Calculated properties

Formula & Space group & System & Method & Remark & Result \\
\hline
TaC & Fm-3m & mode I cleavage on (110) & r²SCAN & this method missed its lab check; may depend on the slab's thickness; r2SCAN probably overstates the clean faces' magnetism; leaves out plastic flow and lattice trapping & mode I critical stress intensity factor from the Griffith criterion, minimized over crack-front directions 1.71 MPa m^0.5; Griffith K_Ic for the toughest crack-front direction 1.81 MPa m^0.5 \\
hydroxylated (101) surface of α-cristobalite SiO2, 4.9 OH nm⁻², all single silanols & - & reaction O-H* + SiMe2(NMe2)2 → O-SiMe(NMe2)2* + CH4 (first ligand exchange), in-plane supercell area 1.63 nm² & r2SCAN+rVV10 & - & Si-O bond length of the newly formed bond in the product 1.65 Å \\
Mo2C & Pbcn & Cu impurity, Δμ_i ≤ 0 and vacancy E_f ≥ 0 as the only bounds on the rich limits, no limits from other compounds & optB86b-vdW on r2SCAN geometries & the same calculation in r2SCAN missed its lab check & equilibrium activation energy for diffusion by the Mo vacancy mechanism, relative to its most stable site (Mo-rich limit) 5.26 eV; equilibrium activation energy for diffusion by the Mo vacancy mechanism, relative to its most stable site (C-rich limit) 4.98 eV \\
reaction of adsorbed cyclo[C(CH2)CHCHCHCH] with adsorbed O to adsorbed cyclo[C(CH)CHCHCHCH] and OH on Ir(211) & - & - & rev-vdW-DF2 & this method missed its lab check & transition-state energy relative to the separately adsorbed reactants 1.67 eV \\
hydroxylated tetragonal SrTiO3(001), SrO-ended, with 3.3 OH that bridge two Sr and 3.3 lattice OH per nm² & - & etch step HCl(g) → Cl (on 2 Sr) + H (on 1 OH) (HCl splitting its H-Cl bond, starting over Sr and O), 1.21 nm² cell & HSE06-D3(BJ)//r2SCAN+rVV10 & not checked against measurements; the surface is metastable, as it has a lower form & reaction energy referenced to the separated reactants -1.81 eV; E_product − E_reactants for the same dissociation (reactants separated, product the lowest in energy found and possibly bonded otherwise than written) -2.22 eV \\
amorphous In-Ga-Zn oxide (In:Ga:Zn = 1:1:4) & - & In atom (bonded to 6 O; 3.50 Å from the defect) at interstitial H (charge -1; as H on metal; nearest metals Zn at 1.7 Å, In at 1.8 Å, Zn at 2.6 Å, Ga at 3.2 Å and Zn at 3.2 Å) & r²SCAN & not checked against measurements; a learned potential made the glass; usually not the lowest form at this charge; without the cell's charged background, about 0.2 eV higher per unit of positive charge; with the core hole its sign may differ & In 1s BE shift (initial state only) vs. mean In BE of the defect-free film -0.22 eV; In 1s binding energy shift in the initial-state approximation, relative to the same atom without the defect -0.03 eV \\
shorted capacitor of polar (Pca21) Hf0.5Zr0.5O2 (001) on W(110) and under Mo(110) & - & 8 cation planes thick, ordered alloy, bcc W and bcc Mo strained to fit the film, abrupt single-domain model, polarization counted from cubic fluorite, polarized toward the top interface & r2SCAN+rVV10 & not checked against measurements & ratio of the out-of-plane polarization in the middle of the film to that of the bulk 99 % \\
gaseous IrF4 & - & name: iridium tetrafluoride & ωB97M-V//ωB97X-D3(BJ) & not checked against measurements & ionisation energy (vertical) 12.65 eV; vertical electron affinity 3.96 eV; AEA 4.32 eV; vertical electron detachment energy of the anion 4.64 eV \\
bare monoclinic HfO2(-111) & - & ordered monolayer of the thiol C12H10S (R-SH → RS* + H*, R = biphenyl-4-yl, H* on a surface anion), 4.58 molecules per nm², 2 per cell & rev-vdW-DF2 & not checked against measurements; protons moved, so the layer isn't quite the equation's product & energy change per molecule on reaction of the gas with the uncoated surface (negative if energy is released) -1.58 eV; ΔE_rxn per unit area (vs uncoated surface + gas, negative if exothermic) -7.2 eV/nm² \\
RhCp(CO)2 adsorbed on Rh(111) precovered with 1.9 (Cp) per nm² & - & slab cell with a surface area of 1.57 nm² & r2SCAN+rVV10//rev-vdW-DF2 & the same calculation in rev-vdW-DF2 missed its lab check on clean surfaces; it may split as it lands; the slab's lower magnetic state isn't used & adsorption energy relative to that on the clean surface (positive = destabilized) -0.02 eV \\
MoCl5(a) → MoCl4(a) + Cl(a) on the Mo(110) surface with a preadsorbed oxygen density of 6.2 atoms/nm² & - & slab cell with a surface area of 1.12 nm² & RPBE//rev-vdW-DF2 & the saddle has no imaginary mode on a rigid slab; the layer rearranges into a higher form than its reference, and a lower one may exist; the clean surface's value is doubtful & ΔΔE_TS (covered − clean, each vs. gas phase) 1.17 eV \\
V2B3 & Cmcm & - & LAK & not checked against measurements & specific Sharvin conductance, (111) plane 0.767 ×10¹⁵ S/m²; orientation-averaged ballistic conductance per unit area 0.744 ×10¹⁵ S/m² \\
gaseous P(NMe2) & - & name: (dimethylamido)phosphorus & ωB97M-V//ωB97X-D3(BJ) & - & P 3p weight in the excess-electron MO of the relaxed anion 94 %; root-mean-square orbital radius r_rms of the excess electron (relaxed anion) 1.8 Å \\
β-Si3N4 & - & O(N)–C(Si), charge -2, spin 1/2, on the N site with 3 Si at a mean 1.74 Å, about C1 symmetry, nucleus: Si with 1 O at 1.64 Å, 3 N at 1.75 to 2.08 Å and 1 C at 1.95 Å, 1.95 Å from the atom with the most spin & HSE & - & site spin magnetisation (Voronoi-cell integration) -0.004 electrons; N_s↑ − N_s↓ in the atom's PAW sphere -0.004 electrons; l = 1 component of the spin population in the atom's PAW sphere -0.008 electrons; d-orbital spin population in the atom's PAW sphere 0.001 electrons \\
pristine W(110) & - & N atom (bonded to 4 W of the surface) of adsorbed atomic N, coverage 0.88 × 10¹⁴ cm⁻² & PBEsol ΔSCF on r2SCAN+rVV10 geometries & its lab check passed, but had no case like this & Fermi-referenced N 1s XPS binding energy calibrated to a single measured peak 396.99 eV \\
InGaZnO4 (amorphous) & - & O atom (bonded to 1 In, 1 Ga and 2 Zn at 1.84 to 2.30 Å), undefected host, quenched structure no. 1 & HSE06 on r2SCAN geometries & such values missed their lab check; a learned potential made the glass & nuclear quadrupole coupling constant C_Q of ¹⁷O -3.65 MHz \\
gas-phase reaction GaMe(OH)2 → Ga(OH)2 + Me & - & - & a collision-limit estimate on ωB97M(2)//PBE0-D3(BJ) & not checked against measurements & maximum possible log10 k∞ at 200 °C, k∞ in s⁻¹ -17.8; maximum possible log10 k∞ at 300 °C, k∞ in s⁻¹ -11.6; maximum possible log10 k∞ at 400 °C, k∞ in s⁻¹ -7.2 \\
amorphous indium gallium zinc oxide with an atomic ratio of In:Ga:Zn = 2:1:1 & - & O atom (bonded to 1 In, 1 Ga and 1 Zn; 2.51 Å from the defect) at interstitial H (charge -1; as a hydroxyl; nearest metals Zn at 2.3 Å, In at 2.6 Å, In at 2.7 Å, In at 3.0 Å and In at 3.0 Å) & r²SCAN & such values missed their lab check; a learned potential made the glass; it may ionize in a larger cell; metals trap two of the electrons, and in HSE06 such forms are almost never as stable as charge +1 & nuclear quadrupole coupling constant C_Q of ¹⁷O 4.63 MHz; electric field gradient asymmetry parameter 0.21 \\
non-crystalline SiO2 with 1 mol of OH per 6 mol of Si (simulation cell Si36O75H6) & - & reaction Si-OH + HCl → Si-Cl + H2O of one molecule with one Si-OH bond, at one 1.62 Å bond picked for a low transition state, with the attacked Si bonded to 4 O, and the leaving O to 1 H and 1 Si at an angle of 118° to the bond, before the molecule comes & r2SCAN+rVV10 & the glass is a bond-switching model & net atomic charge on the attacked Si (Bader) 3.25 e; Bader charge q(O) of the leaving atom -1.46 e \\
gaseous BMe(NMe2)2 & - & name: bis(dimethylamino)(methyl)borane & r2SCAN-D4//ωB97X-D3(BJ) & this method's mean absolute error is over its lab check's limit & ionisation energy (vertical) 7.24 eV \\
GaEt3 adsorbed on bare Pt(111) & - & coverage 0.94 per nm², reacted: split into GaC2H5 (on Pt) and 2 × C2H5 (on Pt), 2 Ga-C bonds opened & vdW-DF2 & the same calculation in r2SCAN+rVV10 missed its lab check; other products may be lower & reactive adsorption energy from the gas (negative if exothermic) -3.28 eV \\
an isolated pair of neutral Nb and Xe atoms & - & lowest electronic state found, spin-unrestricted & scalar-relativistic r2SCAN & - & expectation value of S² at a separation of 2.4 Å 8.76; expectation value of S² at a separation of 2.6 Å 8.76; expectation value of S² at a separation of 2.8 Å 8.76; expectation value of S² at a separation of 3 Å 8.75 \\
In–N bond cleavage in In(OH)F(H2O)-NHIn(OH)2(H2O) (a cluster model of InN) by HF2⁻ in aqueous solution & - & plus 3 explicit H2O, etchant conc. 1 M, route beginning with attachment of the incoming group to the metal & ωB97M-V/SMD//B3LYP-D4 & this method missed its lab check; includes the metal's uptake of water; the metal may hold too few waters; forms with a further bridge, which can be much lower, were left out & reactant complex (RC) electronic energy relative to infinitely separated reactants -144.4 kJ mol⁻¹; electronic energy ΔE of the first TS (formation of the indium-fluorine bond) with the isolated reactants as zero -117.3 kJ mol⁻¹; ΔE_elec(separated reactants → IM1, bond unbroken, new metal-bound group other than H2O) -162.4 kJ mol⁻¹; TS2 electronic energy referenced to the free reactants (In-F bond-forming step) -124.9 kJ mol⁻¹; E_el(INT2) − E_el(separated reactants) with the bond intact and a new non-H2O ligand on the metal -163.5 kJ mol⁻¹; electronic energy of the indium–nitrogen bond cleavage transition state (TS3) referenced to the infinitely separated reactants -89.8 kJ mol⁻¹ \\
transition state for gas-phase ligand exchange between SiBr4 and Zn(C2H5)2 to give SiBr3CH2CH3 and Zn(C2H5)Br & - & on the singlet potential energy surface & ωB97X-D3(BJ) & - & d(Zn–Br) of the forming bond 2.74 Å; Zn–Br Mayer bond order (forming bond) 0.23 \\
the gas-phase ligand exchange In(CH3)3 + SiH3N(CH3)2 → In(N(CH3)2)(CH3)2 + SiH3CH3 & - & - & ωB97M-V//ωB97X-D3(BJ) & - & Eckart tunnelling correction κ for the highest-energy TS at 100 °C 1.1; Eckart tunnelling correction κ for the highest-energy TS at 200 °C 1; Eckart tunnelling correction κ for the highest-energy TS at 300 °C 1; Eckart tunnelling correction κ for the highest-energy TS at 400 °C 1 \\
Ru substituting for Ni at the Σ5 (310)[001] symmetric tilt grain boundary in CsCl-type NiAl & - & substituting for Ni 1.2 Å from the boundary plane, one solute atom per 0.78 nm² & r²SCAN & not checked against measurements & solute binding energy relative to a substitutional site in bulk NiAl, negative if bound 0.28 eV \\
gaseous Co(CO)2(NO)(NCMe)⁻ & - & doublet, anion of: (acetonitrile)dicarbonyl(nitrosyl)cobalt & ωB97X-D3(BJ) & the ion is at best metastable & angle subtended at Co by two N atoms 93 ° \\
the gas-phase reaction WF2(OH)4 → WF2(OH)3 + OH & - & - & PBE0-D3(BJ) & not checked against measurements & DH_298 (bond dissociation enthalpy) 345.8 kJ mol⁻¹; entropy of reaction at 298 K and 1 bar 161 J/(mol K) \\
ferroelectric Pca2_1 Hf0.5Zr0.5O2(111) film sandwiched between Ru(0001) electrodes under short-circuit conditions & - & 6 cation planes thick, ordered alloy, hcp Ru strained to fit the film, abrupt single-domain model, polarization counted from cubic fluorite, with 1/2 O removed and 1/2 N added for each outermost cation at its top interface, polarized away from the top interface & PBEsol on r2SCAN+rVV10 geometries & not checked against measurements & out-of-plane electric field E_film (negative if opposed to the polarization P) 2.2 MV/cm \\
Ga-Zn-O in the amorphous phase (Ga:Zn at. ratio 5:1) & - & O atom (neighbours Ga at 1.84 Å (which has 4 O), Ga at 1.89 Å (3 O), Ga at 1.94 Å (5 O); 2.78 Å from the defect) at an O vacancy (charge +1; the missing O was bonded to 3 Ga; nearest metals Ga at 1.6 Å, Ga at 2.3 Å, Ga at 2.5 Å, Ga at 2.9 Å and Ga at 3.3 Å) & HSE06 on r2SCAN geometries & a learned potential made the glass; it may ionize in a larger cell; this form is never the stable one in HSE06 & N_s↑ − N_s↓ in the atom's PAW sphere 0.008 electrons; p contribution to the atom's net spin in its projector augmented-wave (PAW) sphere 0.029 electrons \\
MgO & Fm-3m & primary Mg recoil, 6-fold coordinated by O, 184 atoms in the cell, 0 K, knock-on direction ≈3° from [100] and 3° from an outward bond vector, O atom 2.1 Å ahead and 0.1 Å off that line, one run with recoil energy 117 eV & r²SCAN & not checked against measurements & excess potential energy ΔE_pot over the pristine lattice at the trajectory's highest-energy snapshot 69.73 eV \\
a-Al2O3 (7.2 OH/nm²) & - & reaction HfCp2Me2 → Hf(C5H5)2Me* + Me* (HfCp2Me2 = bis(cyclopentadienyl)dimethylhafnium), in-plane cell area 1.11 nm² & r2SCAN+rVV10 & this method missed its lab check on barriers; includes a surface proton's move; one patch of a glass that a learned potential made; other bonds change too; the slab has a lower form & activation barrier from the adsorbed state 1.17 eV \\